DFT results

Calculations on Hf10Ga3Sb3 (P-62m) with DFT-r2SCAN yield a bulk elastic modulus of 128 GPa. Calculations on Ca3 Pt2 Si2 (Pbcm) with DFT-r2SCAN yield a bulk elastic modulus of 79 GPa.